Calculated properties

crystal	method	result
GeO2, doped with 10^16.3 cm⁻³ Ga and 10^16 cm⁻³ Bi, grown at 600 °C with anion share 1	VASP (PBEsol with hybrid band edges)	300 K Fermi level 0.642 eV; E_A − E_V 0.178 eV; decimal logarithm of the solubility in atoms per cubic centimetre 16.10; chemical-potential supersaturation 0.0739 eV
10^15.4 cm⁻³ Li-doped ZnO from growth at 1000 °C and anion share 1	HSE (33% exact exchange) defect energies in mass-action equations	300 K Fermi level 0.474 eV; decimal logarithm of the solubility in atoms per cubic centimetre 20.06; chemical-potential supersaturation -1.27 eV
GaN doped to 10^17.2 atoms/cm³ with magnesium and to 10^16.75 atoms/cm³ with germanium (grown at 700 °C, anion share 1)	our DFT code (r2SCAN)	300 K Fermi level 0.230 eV; E_A − E_V 0.218 eV
10^16 cm⁻³ Mg-doped AlN from growth at 1300 °C and anion share 1	our DFT code (r2SCAN)	300 K Fermi level 0.282 eV; E_A − E_V 0.309 eV